[HISS] HfZrO4 (Pc), Ga on Hf's site next to a vacancy of O, on the O site with 2 Hf + 1 Zr neighbours at a mean 2.11 Å, net spin 0 μB at charge +1 and 1 μB at charge 0, in a metastable form at charge +1 (remark: one charge is never the lowest (negative U); the host also self-traps holes; such values missed their lab check): emission FWHM at 0 K for hole capture in charge state 0 = 0.58 eV
[DD-r2SCAN] 4H-SiC, Al substituting for C, on the hexagonal site of C, net spin 1 μB at charge 0 and 0 μB at charge -1, in a metastable form at charge -1 (remark: the same atoms are lower as another defect; such values missed their lab check): photoluminescence linewidth at 0 K for recombination of a conduction-band electron with the defect in charge state 0 = 0.40 eV, emission FWHM at 0 K for hole capture in charge state -1 = 0.38 eV
[DD-r2SCAN] monoclinic HfO2, La–C complex (La_{Hf}–C_{O}), on the O site with 4 Hf neighbours at a mean 2.20 Å, net spin 1 μB at charge -2 and 0 μB at charge -3, in a metastable form at charge -3 (remark: the pair isn't bound at some charges; such values missed their lab check): photoluminescence linewidth at 0 K for recombination of a conduction-band electron with the defect in charge state -2 = 0.47 eV
[HSE06 hybrid DFT] bixbyite In2O3 (Ia-3), C on O's site next to interstitial H, net spin 1 μB at charge +2 and 0 μB at charge +1 (remark: it has rearranged away from the named sites; one charge is never the lowest (negative U); a lower electronic state was found; the host also self-traps holes; such values missed their lab check): emission FWHM at 0 K for hole capture in charge state +1 = 0.45 eV